First-principles data

r²SCAN+rVV10 predicts that the etch step (*O)2Si(OH)2 + H2O(g) → (*O)Si(OH)3 + *OH (H2O breaking the Si-O back bond, with a neighbouring group of the surface as the proton's relay; once the site has reacted with 1 H2O) on a-SiO₂ (4.1 OH/nm²) (reacting Si initially has O nearest neighbors at 1.61, 1.63, 1.63 and 1.63 Å and loses its bond to the one at 1.63 Å, 1.45 nm² cell) (remark: one patch of a glass that a learned potential made; one site of one small amorphous model; the surface is metastable, as it has a lower form) has a highest occupied level of the slab relative to the vacuum level before reaction of -8.05 eV, a slab LUMO energy vs. vacuum before the reaction step of -1.75 eV and a change in outward dipole moment per cell from the initial surface to the transition state of -0.06 e Å.
r²SCAN+rVV10 gives the etch step Cl2(g) → Cl (on a further Si) + Cl (on a further Si), with the surface's Si-Si parted (the first reaction of Cl2 near the C-Si back bond of (*Si)2CCl2; once the site has reacted with 1 Cl2; C in place of the reacting Si atom) on Cl-Si(100) surface (2×1, 1 Cl on each dimer atom) (1.18 nm² surface cell) (remark: includes the strain of a crowded layer; its k-points omit Γ, so the gap may be too wide) a highest occupied level of the slab relative to the vacuum level before reaction of -6.20 eV and a slab LUMO energy vs. vacuum before the reaction step of -4.69 eV.